{"formula": "an adlayer of Cp on Ir(211)", "case": "1.82 nm² cell", "xc": "rev-vdW-DF2", "remark": "not checked against measurements; a forced packing, past saturation", "mean formation energy per adsorbate at 4.4 per nm², against CH₄(g) and H₂(g) [eV]": 4.65, "mean formation energy per adsorbate at 4.9 per nm², against CH₄(g) and H₂(g) [eV]": 5.05}
{"formula": "NH₂/NH-terminated amorphous Si₃N₄ (4.3 NH₂/nm², 4.3 NH/nm²)", "case": "reaction N-H* + Ti(NMe2)4 → N-Ti(NMe2)3* + HNMe2 (Ti(NMe2)4 = tetrakis(dimethylamido)titanium) at a full inhibitor layer of acetylacetone (enol) (bound by Hacac + NH2* → C5H7O2* + NH3; 3.4 per nm²), less one molecule per cell,, 1.16 nm² cell, gas at 10 Pa", "xc": "transition-state theory on r2SCAN+rVV10", "remark": "not checked against measurements; a higher saddle may lie on the way; from a constrained structure, not a true saddle; its edge-sharing tetrahedra may be unusually reactive; one patch of a glass that a learned potential made; the slab has a lower form; with estimated vibrations", "Arrhenius Ea of the reaction from the adsorbed state at 250 °C [eV]": 2.61, "log10 of the first-order pre-exponential factor for reaction of the adsorbed species in s⁻¹ at 250 °C": 13.1, "common logarithm of the forward reaction rate coefficient (per second, from the adsorbed state) at 250 °C": -12.1, "log10(k_−1/s⁻¹) for the reverse step at 250 °C": 10.1, "log10 of the reactive sticking coefficient at 250 °C": -27.0}
{"formula": "SiO₂ on unstrained Si₀.₅Ge₀.₅(001)", "case": "Si atom (bonded to 2 O at 1.62 to 1.65 Å, 1 Si at 2.37 Å and 1 Ge at 2.44 Å; 1.0 Å into the Si0.5Ge0.5 from the interface) in a stack", "xc": "HSE06 ΔSCF", "remark": "atoms' shifts narrowly missed their lab check; one small model of the interface; the alloy is an ordered stand-in; the frozen core made Si's shifts 12% too large in test molecules", "silicon 2p binding energy minus its average over the interior of the Si₀.₅Ge₀.₅ [eV]": 1.94}
{"formula": "unimolecular gas-phase decomposition of Ga(NH₂)₂ to Ga(NH₂) + NH₂", "xc": "PBE0-D3(BJ)//ωB97X-D3(BJ)", "remark": "not checked against measurements", "BDE(0 K) [eV]": 1.64}